At the r2SCAN level, a (110)-oriented Pd₃VTi₄ surface in P4/mmm (t_film = 10.2 Å) (remark: doubtful) shows a mean NN distance of 2.675 angstrom, a vertical distance between the film's topmost and bottommost nuclei of 8.712 angstrom and a smallest interatomic separation of 2.613 angstrom.

At the HSE06 level, Ag substituting for Al in AlN in Fm-3m (1 in 27) shows a calculated widest band gap in the vicinity of the Fermi level of 3.679 eV, a calculated gap between the highest occupied and lowest unoccupied levels of 1.142 eV, a total spin moment per cell of 2 μ_B and a max. atomic spin moment ms of 0.706 μ_B. In experiments on undoped AlN (P63mc), the band gap is 6.02 eV (298 K, direct).

At the r2SCAN level, a (101)-oriented Mg₄CaBa₅ surface in P4/mmm (t_film = 16.7 Å) shows a work function Φ of 2.7 eV.

At the HSE06 level, Al₂Li₂SeTe₃ in C2 shows an electron effective mass m* of 0.35 m_e.

At the r²SCAN+rVV10 level, Pd-site Mn (MnPd) (site 3 of 4) in keithconnite (Pd₂₀Te₇) (1/20 substitution) shows a near-Fermi-level density of states (DOS, window half-width ≈ 0.4 eV) of 0.428 states/eV per atom, a spin polarisation near the Fermi level of -2.68 %, a total spin moment per cell of 4.559 μ_B and a max. atomic spin moment ms of 4.348 μ_B.

According to PBEsol, Sn-site Co (CoSn) in rutile SnO₂ (1/8 substitution) has a substitutional energy of 3.6 eV.

At the r2SCAN level, Ag₃Y₃Cd₅Mg in Imm2 shows a mean Cd–neighbor distance (8 nearest neighbors) of 3.038 angstrom.

According to PBEsol, a (10-11)-oriented Mo₃N₂ surface in R-3m (t_film = 9.8 Å) has a near-Fermi-level density of states (DOS, window half-width ≈ 0.2 eV) of 0.619 states/eV per atom.

According to HISS, a (11-20)-oriented BiAlS₂ surface in R-3m (t_film = 10.5 Å) has a calculated lowest direct band-gap energy E_dir of 1.258 eV.

At the rev-vdW-DF2 level, a (11-20)-oriented NiBa₂Ge surface in R3m (t_film = 8.5 Å) shows a work function Φ of 2.6 eV.

At the PBEsol level, Sn₃Ge₅ in P-43m shows a mean atomic volume of 27 A^3/atom.

At the PBEsol+SOC level, Zn-site Cr (CrZn) in ZnTe in P6₄22 (1/12 substitution) shows a total spin moment per cell of 4.014 μ_B, a max. atomic spin moment ms of 3.666 μ_B and a largest orbital moment magnitude on any atom of 0.012 μ_B.